Relaxed structures from a DFT study of the aqueous half-reaction [WOCl(OH)2(H2O)2] + e⁻ ⇌ [WCl(OH)4(H2O)]⁻

They can include metastable forms and fragments. Learned potentials proposed many of the starting structures.

A dissolved species (1 Cl, 6 H, 5 O and 1 W atoms, charge -1, triplet), relaxed in B3LYP-D4 in a continuum of water:
13
pbc="F F F"
W 0.343 -0.151 -0.169
Cl -0.663 -2.203 0.852
O 1.99 -1.126 -0.549
O -0.708 -0.434 -1.836
O 0.728 0.6 1.634
O -1.57 1.094 0.254
O 1.13 1.533 -1.043
H 1.978 -2.055 -0.263
H -1.283 -1.216 -1.832
H 0.47 0.034 2.379
H -2.372 0.742 -0.168
H -1.78 1.171 1.199
H 1.738 2.008 -0.457

A dissolved species (1 Cl, 4 H, 4 O and 1 W atoms, charge -1, triplet), relaxed in B3LYP-D4 in a continuum of water:
10
pbc="F F F"
W -0.07 0.028 0.06
Cl 1.508 -1.888 0.359
O -1.396 1.577 -0.099
O 1.443 1.247 -0.049
O -0.916 -0.361 1.771
O -0.732 -0.777 -1.583
H -1.298 2.093 -0.914
H 2.314 0.822 0.029
H -0.544 -1.122 2.248
H -0.308 -1.619 -1.823

A dissolved species (1 Cl, 6 H, 5 O and 1 W atoms, charge -1, triplet), relaxed in B3LYP-D4 in a continuum of water:
13
pbc="F F F"
W 0.195 -0.338 -0.15
Cl 1.229 -0.112 2.118
O 1.486 -1.726 -0.615
O -1.305 -1.402 0.613
O 1.127 1.304 -0.782
O -1.367 1.311 0.324
O -0.703 -0.538 -1.987
H 2.124 -1.926 0.091
H -1.258 -1.547 1.571
H 1.696 1.733 -0.125
H -1.97 1.078 1.05
H -0.98 2.168 0.565
H -0.274 -0.005 -2.673

A dissolved species (1 Cl, 4 H, 4 O and 1 W atoms, charge -1, triplet), relaxed in B3LYP-D4 in a continuum of water:
10
pbc="F F F"
W 0.128 -0.017 0.065
Cl 2.577 -0.423 -0.223
O 0.279 0.004 2.005
O 0.301 1.627 -0.964
O -1.87 0.316 0.361
O -0.233 -1.684 -0.872
H -0.572 0.152 2.454
H 1.209 1.839 -1.24
H -2.38 0.369 -0.461
H 0.562 -2.184 -1.125

A dissolved species (1 Cl, 6 H, 5 O and 1 W atoms, charge -1, triplet), relaxed in B3LYP-D4 in a continuum of water:
13
pbc="F F F"
W 0.286 0.356 -0.003
Cl 1.198 -0.942 -1.945
O -1.374 -1.177 0.456
O 1.628 1.755 -0.244
O 1.205 -0.918 1.225
O -0.4 1.481 1.568
O -1.205 0.974 -1.173
H -2.005 -1.315 -0.27
H -1.044 -2.057 0.702
H 2.247 1.606 -0.977
H 1.771 -1.566 0.776
H -1.186 1.101 1.987
H -1.122 0.703 -2.101

A dissolved species (1 Cl, 4 H, 4 O and 1 W atoms, charge -1, triplet), relaxed in B3LYP-D4 in a continuum of water:
10
pbc="F F F"
W 0.111 0.082 0.043
Cl 1.067 1.688 1.702
O -1.45 1.23 -0.137
O 1.671 0.32 -1.097
O 0.071 -1.343 1.367
O -0.607 -1.192 -1.39
H -0.271 -2.181 1.008
H -1.449 2.008 0.448
H 2.359 0.902 -0.731
H -1.503 -1.515 -1.211

A dissolved species (1 Cl, 4 H, 4 O and 1 W atoms, charge -1, singlet), relaxed in B3LYP-D4 in a continuum of water:
10
pbc="F F F"
W -0.252 0.541 0.228
Cl -0.274 0.54 2.681
O -1.411 -1.11 0.32
O 1.754 0.355 0.349
O -0.969 2.086 -0.155
O 0.117 -0.216 -1.755
H -1.698 -1.321 1.224
H 2.089 0.43 1.258
H 1.032 -0.322 -2.069
H -0.388 -0.982 -2.081

A dissolved species (1 Cl, 2 H, 3 O and 1 W atoms, charge -1, singlet), relaxed in B3LYP-D4 in a continuum of water:
7
pbc="F F F"
W 0.311 0.352 0.27
Cl -1.165 -1.319 -1.013
O 1.64 -0.951 -0.157
O -1.359 1.267 0.405
O 1.31 1.487 1.118
H 1.448 -1.766 -0.646
H -2.184 0.928 0.023

A dissolved species (1 Cl, 6 H, 5 O and 1 W atoms, charge -1, singlet), relaxed in B3LYP-D4 in a continuum of water:
13
pbc="F F F"
W 0.525 -0.711 -0.297
Cl 1.408 -1.015 2.048
O -0.666 -2.345 -0.136
O -0.896 -0.207 -1.674
O 1.209 1.362 -0.068
O -1.179 0.311 1.121
O 1.902 -1.245 -1.224
H 1.481 1.701 0.804
H -0.86 0.723 -1.943
H -1.327 -2.349 -0.85
H -0.825 0.547 1.994
H -1.555 1.13 0.761
H 0.784 2.099 -0.536

A dissolved species (1 Cl, 4 H, 4 O and 1 W atoms, charge -1, singlet), relaxed in B3LYP-D4 in a continuum of water:
10
pbc="F F F"
W 0.271 0.441 0.192
Cl -0.139 1.338 -2.057
O -0.54 -1.023 1.315
O -1.408 1.43 0.738
O 1.629 1.23 0.942
O 1.077 -1.28 -0.809
H -1.3 -0.706 1.831
H -1.675 2.096 0.083
H 0.94 -2.178 -0.459
H 1.144 -1.348 -1.777

A dissolved species (1 Cl, 6 H, 5 O and 1 W atoms, charge -1, singlet), relaxed in B3LYP-D4 in a continuum of water:
13
pbc="F F F"
W -0.435 0.073 -0.101
Cl -0.457 -2.208 -1.315
O 1.802 0.206 0.299
O -0.62 1.82 0.872
O 0.078 0.821 -1.806
O -2.415 0.104 -0.404
O -0.443 -0.994 1.519
H 2.085 0.807 1.009
H 2.287 -0.622 0.447
H 0.206 2.179 1.239
H 0.7 0.386 -2.406
H -2.721 -0.688 -0.88
H -0.068 -1.886 1.528

A dissolved species (1 Cl, 2 H, 3 O and 1 W atoms, charge -1, singlet), relaxed in B3LYP-D4 in a continuum of water:
7
pbc="F F F"
W 0.214 0.048 0.499
Cl 1.874 0.508 -1.229
O -0.592 -1.598 0.988
O -0.862 1.053 -0.845
O 0.74 0.987 1.859
H -1.011 -2.24 0.394
H -0.363 1.241 -1.666

A dissolved species (1 Cl, 2 O and 1 W atoms, charge -1, singlet), relaxed in B3LYP-D4 in a continuum of water:
4
pbc="F F F"
W 0.049 -0.011 0.078
Cl -1.199 0.242 -1.863
O 0.121 1.18 1.351
O 1.029 -1.41 0.434

A dissolved species (1 Cl, 4 H, 4 O and 1 W atoms, charge -1, singlet), relaxed in B3LYP-D4 in a continuum of water:
10
pbc="F F F"
W 0.029 -0.049 0.09
Cl -0.971 1.642 -1.499
O 1.344 -0.4 -1.337
O 0.619 1.384 1.222
O 0.933 -1.462 1.186
O -1.533 -1.146 -0.181
H 0.519 -1.649 2.045
H -2.32 -0.734 -0.571
H 0.19 2.252 1.165
H 1.19 0.162 -2.119

A dissolved species with 12 outer waters (1 Cl, 30 H, 17 O and 1 W atoms, charge -1, triplet), relaxed in B3LYP-D4 in a continuum of water:
49
pbc="F F F"
W -0.179 -0.585 0.62
Cl 1.369 0.018 2.548
O 0.624 -2.349 0.428
O -1.667 -1.009 1.868
O 0.998 0.402 -0.696
O -1.077 1.456 0.751
O -1.476 -1.013 -0.911
H 1.464 -2.528 0.91
H -1.552 -0.744 2.801
H 1.674 0.992 -0.304
H -1.69 1.702 1.488
H -0.573 2.265 0.49
H -1.046 -1.318 -1.733
O 4.256 -2.178 -0.874
H 3.573 -1.785 -1.471
H 4.999 -1.556 -0.901
O -2.897 1.953 2.698
H -3.535 1.328 2.261
H -3.34 2.813 2.752
O 2.284 -1.083 -2.472
H 1.82 -0.493 -1.808
H 2.69 -0.48 -3.112
O -0.053 2.13 -2.472
H 0.32 1.409 -1.895
H 0.579 2.226 -3.199
O -0.161 -2.056 -3.278
H 0.753 -1.711 -3.132
H -0.395 -1.819 -4.187
O 0.283 3.606 -0.214
H -0.112 4.489 -0.173
H 0.162 3.283 -1.143
O -4.157 -0.034 1.371
H -4.087 0.219 0.42
H -3.298 -0.504 1.535
O 3.147 -2.585 1.607
H 3.009 -1.718 2.028
H 3.6 -2.388 0.75
O 2.62 2.366 0.671
H 2.336 1.875 1.464
H 1.859 2.947 0.452
O -3.582 0.507 -1.313
H -2.748 -0.05 -1.204
H -3.263 1.418 -1.395
O -1.303 0.432 4.42
H -1.854 1.073 3.92
H -0.408 0.534 4.05
O -0.024 -4.227 -1.456
H 0.207 -3.592 -0.734
H -0.15 -3.638 -2.226

A dissolved species with 12 outer waters (1 Cl, 30 H, 17 O and 1 W atoms, charge -1, triplet), relaxed in B3LYP-D4 in a continuum of water:
49
pbc="F F F"
W 0.133 -0.346 0.407
Cl 1.032 -0.267 2.76
O 1.433 -1.713 -0.087
O -1.358 -1.551 0.98
O 1.192 1.28 -0.11
O -1.413 1.175 0.89
O -0.598 -0.357 -1.531
H 2.313 -1.714 0.348
H -1.484 -1.659 1.935
H 1.528 1.816 0.636
H -2.087 0.959 1.594
H -1.158 2.125 1.006
H 0.131 -0.288 -2.176
O -1.504 -2.695 -2.571
H -1.254 -1.812 -2.188
H -1.86 -3.185 -1.797
O -1.614 -0.852 4.457
H -1.55 -0.529 5.368
H -0.74 -0.66 4.056
O 3.429 0.574 -1.535
H 2.983 0.127 -2.288
H 2.661 0.899 -1.004
O -2.368 -3.777 -0.143
H -1.798 -4.507 0.143
H -1.989 -2.968 0.296
O -3.217 0.574 2.762
H -3.547 1.368 3.211
H -2.699 0.084 3.449
O 1.268 -3.105 -2.415
H 0.291 -3.113 -2.547
H 1.369 -2.671 -1.529
O 4.142 -1.223 0.444
H 3.988 -0.612 -0.321
H 4.731 -1.912 0.102
O 1.719 -0.6 -3.404
H 1.723 -0.535 -4.37
H 1.611 -1.563 -3.196
O 1.677 2.909 2.241
H 1.416 2.097 2.713
H 0.831 3.315 1.953
O 0.01 3.258 -1.56
H 0.51 2.514 -1.135
H -0.792 2.809 -1.914
O -0.67 3.789 1.005
H -1.337 4.474 1.159
H -0.477 3.791 0.03
O -2.139 1.648 -2.37
H -1.613 0.865 -2.03
H -2.853 1.764 -1.725
